Simulation summary

Q: What does LAK give for T′-PdLa2O4 in I4/mmm (r2SCAN structure) (remark: it has a gap, or nearly one, in some functional, so may be no metal)?
A: The average carrier speed at the Fermi level is 3.95 ×10⁵ m/s.

Task: estimate the GGA-PBEsol result for ZrGeTe in P4/nmm (r2SCAN structure).
Answer: average carrier speed at the Fermi level 6.89 ×10⁵ m/s

Task: estimate the LAK result for CsCl-type MgPd in Pm-3m (r2SCAN structure) (remark: the lattice has imaginary phonons at 295 K in one or more functionals).
Answer: average carrier speed at the Fermi level 9.79 ×10⁵ m/s

Q: What does LAK give for In2Mg5 in Ibam (r2SCAN structure, axes c < a < b)?
A: The average carrier speed at the Fermi level is 9.32 ×10⁵ m/s.

Task: estimate the HSE06 hybrid DFT result for A7 P in R-3m (r2SCAN structure) (remark: without dispersion, so weakly bound layers or chains may lie too far apart).
Answer: average carrier speed at the Fermi level 8.15 ×10⁵ m/s

Task: estimate the LAK result for Sn3Zr5P in P6_3/mcm (r2SCAN structure).
Answer: average carrier speed at the Fermi level 3.82 ×10⁵ m/s

Task: estimate the r2SCAN meta-GGA result for NiScC2 in P4/nmm (r2SCAN structure).
Answer: average carrier speed at the Fermi level 4.14 ×10⁵ m/s

Task: estimate the GGA-PBEsol result for CuS2 in Pnnm (r2SCAN structure, axes c < a < b).
Answer: average carrier speed at the Fermi level 6.11 ×10⁵ m/s

Q: What does LAK give for Rh2BaGe2 in I4/mmm (r2SCAN structure)?
A: The average carrier speed at the Fermi level is 6.45 ×10⁵ m/s.

Q: What does r2SCAN meta-GGA give for Ti5Si3 in P63/mcm (r2SCAN structure)?
A: The average carrier speed at the Fermi level is 2.93 ×10⁵ m/s.

Task: estimate the GGA-PBEsol result for InNi2Zr2 in P4/mbm (r2SCAN structure).
Answer: average carrier speed at the Fermi level 3.72 ×10⁵ m/s

Task: estimate the r2SCAN meta-GGA result for In5RhLa in P4/mmm (r2SCAN structure).
Answer: average carrier speed at the Fermi level 8.46 ×10⁵ m/s